KH (potassium hydride) (space group Fm-3m, no. 225), Cs on the K site (Cs_K), 1 of 16 replaced by r2SCAN -> substitution energy 0.28 eV
monoclinic sodium hexafluoroscandate, H on the F site (H_F) (site 1 of 3), 1 of 24 replaced by r2SCAN+rVV10 -> substitution energy 5.38 eV